| Formula | System | Theory | Remark | Trap depth E_c − E_t (2−/0) [eV] |
|---|---|---|---|---|
| interstitial oxygen in low-density amorphous InGaZnO4 (5.53 g/cm³) | peroxide dumbbell when relaxed at charge 0, O–Zn 1.96 Å and O–In 2.13 Å at one end, O–In 2.18/2.24/2.33 Å at the other | HSE06 (relaxed in HSE06) | a learned potential made the glass; not checked against measurements, and a related check on crystals missed; the RPA puts such levels lower in energy; one site in one model; includes a lasting rearrangement of the glass | 0.74 |